DFT results

YAuIn₅ (#123) by DFT-r2SCAN => unscreened plasma energy of free electrons 5.71 eV, least unscreened plasma energy over polarisations 4.96 eV, lowest plasmon 11.80 eV, plasmonic quality −ε1/ε2 at 633 nm 0.52, sunlight absorbed by an opaque piece 29 %, daylight through a 10 nm film 18 %
Cs₂PaI₅Br (#107) by r²SCAN+rVV10 => sizes of spin moments (with spin-orbit coupling, Pa) 0.91 μB
Mn2ScO5 (Pbam) by r²SCAN+U => computed band gap 1.61 eV
PtIn5 (I4/mcm) by DFT-r2SCAN => interband ε2 (3 eV) 14, interband ε2 (5 eV) 4.2
LaBi₃ (#221) by r²SCAN+rVV10 => nearest neighbours (La–Bi) 3.52 Å
Mg₆ZnBi (#38) by DFT-r2SCAN => states at the Fermi level 0.40 per eV per atom
La₆As₃P₂O (#12) by r²SCAN+rVV10 => computed band gap 0.00 eV
AgSnTe₃ (#12) by r²SCAN+rVV10 => formation energy -0.07 eV/atom